| formula | symmetry | method | remark | result |
|---|---|---|---|---|
| Sc3OsC4 | C2/m | HSE06 with spin–orbit coupling | - | undoped Seebeck coefficient (300 K) 12 μV/K; undoped Seebeck coefficient (600 K) 24 μV/K; undoped Seebeck coefficient (900 K) 30 μV/K |
| chalcopyrite silver selenogallate | - | r2SCAN with spin–orbit coupling | The undoped crystal's own electrons and holes change the coefficient by 10 μV/K or more up to 10¹⁸ per cm³ at 900 K, and the second set's often at heavier doping and lower temperature too. Those values hang on the gap, and on giving electrons and holes the same relaxation time. r2SCAN usually makes a gap too narrow. HSE06 gives these bands a gap of 1.41 eV | undoped Seebeck coefficient (600 K) -522 μV/K; undoped Seebeck coefficient (900 K) -364 μV/K |